Si(001)-(2×1) with no spectator adsorbates around the reaction site, reaction I* + H* → HI(g) (recombinative desorption) at the two atoms of one dimer (Ge-I and Ge-H), 2.36 nm² slab cell; r2SCAN+rVV10; I-H distance at the transition state (a bond that the reaction forms): 1.65 Å; Ge-H distance at the transition state (a bond that the reaction breaks): 2.75 Å; Ge-I distance at the transition state (a bond that the reaction breaks): 2.91 Å; lower bound on the transition state's imaginary frequency: 50 cm-1